DFT results

According to PBEsol on HSE06 geometries, Al_In-Al_In in bixbyite indium sesquioxide (charge +1, spin 1/2, on the In site with 6 O at a mean 2.18 Å and the In site with 6 O at a mean 2.19 Å, about C1 symmetry, nucleus: In with 6 O at 2.17 to 2.22 Å, 3.88 Å from the atom with the most spin) has a CQ(¹¹⁵In) of 168 MHz and a Voronoi spin population of the atom of 0.003 electrons.